At the transition-state theory on r²SCAN+rVV10 level, bis(ethylcyclopentadienyl)ruthenium adsorbed on a full inhibitor layer of octylphosphonic acid (bound by OctPO3H2 + NH2* → PC8H18O3* + NH3; 4.3 per nm²) on a-Si3N4 with 4.3 NH2/nm² and 4.3 NH/nm² (A = 1.16 nm² per cell) (remark: not checked against measurements; one patch of a glass that a learned potential made; the slab has a lower form; with estimated vibrations) shows a log10[k_des,mol (s⁻¹)] at 150 °C of 12.2.
According to transition-state theory on rev-vdW-DF2//r²SCAN+rVV10, bis(ethylcyclopentadienyl)ruthenium adsorbed on a full inhibitor layer of 3-hexyne (bound by hexyne + H* → C6H11*; 2.8 per nm²) on Cu2O(100) model of the Cu native oxide, with 5.6 bridging OH sites per nm² (A = 1.43 nm² per cell) (remark: not checked against measurements; with estimated vibrations) has a log10[k_des,mol (s⁻¹)] at 150 °C of 12.0.
At the transition-state theory on rev-vdW-DF2//r²SCAN+rVV10 level, H2 adsorbed on a full inhibitor layer of butanethiol (bound by BuSH → C4H9S* + H*; 5.1 per nm²) on clean (001) surface of C54-type TiSi2 (A = 1.57 nm² per cell) (remark: r2SCAN+rVV10 missed its lab check on layers' densities and losses; the slab has a lower form) shows a log10[k_des,mol (s⁻¹)] at 150 °C of 12.3, a log10[k_des,mol (s⁻¹)] at 250 °C of 12.2, a log10[k_des,mol (s⁻¹)] at 350 °C of 12.1 and a log10[k_des,mol (s⁻¹)] at 450 °C of 12.0.
At the transition-state theory on rev-vdW-DF2//r²SCAN+rVV10 level, Hf(NO3)4 adsorbed on a full inhibitor layer of (dimethylamino)trimethylsilane (bound by SiMe3(NMe2) + H* → SiC3H9* + C2H7N; 2.5 per nm²) on amorphous HfO2 with 6.7 OH per nm² (1.19 nm² cell) (remark: not checked against measurements; it binds more strongly between the inhibitors; one patch of a glass that a learned potential made; rates may be too high at low temperature; with estimated vibrations) shows a log10[k_des,mol (s⁻¹)] at 150 °C of 12.3.
According to transition-state theory on rev-vdW-DF2//r²SCAN+rVV10, H2 adsorbed on AlN(0001), with NH2 on three in four of the top Al atoms and NH3 on the rest, carrying the product of N-H* + RuCp2 → N-Ru(C5H5)* + CpH (A = 1.00 nm² per cell) (remark: not checked against measurements; the polar slab has an unscreened field; the reference surface relaxed to a lower form) has a log10[k_des,mol (s⁻¹)] at 150 °C of 12.8, a log10[k_des,mol (s⁻¹)] at 250 °C of 12.7, a log10[k_des,mol (s⁻¹)] at 350 °C of 12.7 and a log10[k_des,mol (s⁻¹)] at 450 °C of 12.6.
At the transition-state theory on rev-vdW-DF2//r²SCAN+rVV10 level, bis(cyclopentadienyl)dimethylhafnium adsorbed on a full inhibitor layer of pyridine (bound by pyridine → C5H4N* + ½ H2; 4.7 per nm²) on clean Cu(111) (A = 1.48 nm² per cell) (remark: not checked against measurements; with estimated vibrations) shows a log10[k_des,mol (s⁻¹)] at 150 °C of 12.7.
According to transition-state theory on optB88-vdW//r²SCAN+rVV10, bis(cyclopentadienyl)dimethylhafnium adsorbed on a full inhibitor layer of butanethiol (bound by BuSH → C4H9S* + ½ H2; 6.1 per nm²), less one molecule per cell, on clean W(110) (A = 1.48 nm² per cell) (remark: not checked against measurements; the reference layer relaxed to a lower form; with estimated vibrations) has a log10[k_des,mol (s⁻¹)] at 150 °C of 9.9, a log10[k_des,mol (s⁻¹)] at 250 °C of 11.4 and a log10[k_des,mol (s⁻¹)] at 350 °C of 12.4.
According to transition-state theory on HSE06-D3(BJ)//r²SCAN+rVV10, H2 adsorbed on amorphous WO3 with 4.1 OH per nm² (a model of tungsten's native oxide), carrying the product of O-H* + Mo(MeCp)(CO)2(NO) → O-Mo(CO)2(NO)* + MeCpH (A = 1.46 nm² per cell) (remark: not checked against measurements; includes a rearrangement of the surface; one patch of a glass that a learned potential made; the precursor's own reaction is doubtful) has a log10[k_des,mol (s⁻¹)] at 150 °C of 11.5, a log10[k_des,mol (s⁻¹)] at 250 °C of 12.2, a log10[k_des,mol (s⁻¹)] at 350 °C of 12.7 and a log10[k_des,mol (s⁻¹)] at 450 °C of 13.0.
According to transition-state theory on optB88-vdW//r²SCAN+rVV10, SiCl4 adsorbed on Ge(100)-2×1:H, with a single H on every dimer atom (A = 1.28 nm² per cell) (remark: not checked against measurements) has a log10[k_des,mol (s⁻¹)] at 150 °C of 11.9, a log10[k_des,mol (s⁻¹)] at 250 °C of 12.6 and a log10[k_des,mol (s⁻¹)] at 350 °C of 13.1.
At the transition-state theory on optB88-vdW//r²SCAN+rVV10 level, tetrakis(dimethylamido)hafnium adsorbed on a full inhibitor layer of 3-hexyne (bound by hexyne + H* → C6H11*; 2.8 per nm²) on wurtzite CoO(0001) with 5.7 bridging OH per nm² (a model of cobalt's native oxide) (1.40 nm² cell) (remark: not checked against measurements; this method nearly closes the oxide's gap; with estimated vibrations) shows a log10[k_des,mol (s⁻¹)] at 150 °C of 10.8 and a log10[k_des,mol (s⁻¹)] at 250 °C of 12.4.
At the transition-state theory on rev-vdW-DF2//r²SCAN+rVV10 level, bis(cyclopentadienyl)ruthenium adsorbed on α-cristobalite SiO2(101) at a coverage of 4.9 Cl nm⁻² (A = 1.63 nm² per cell) (remark: not checked against measurements) shows a log10[k_des,mol (s⁻¹)] at 150 °C of 12.6.
At the transition-state theory on optB88-vdW//r²SCAN+rVV10 level, Mo(CO)6 adsorbed on a full inhibitor layer of ethanol (bound by EtOH → C2H5O* + ½ H2; 6.7 per nm²) on bare TiN(100) (1.78 nm² cell) (remark: not checked against measurements; its electronic state is in doubt; with estimated vibrations) shows a log10[k_des,mol (s⁻¹)] at 150 °C of 12.5.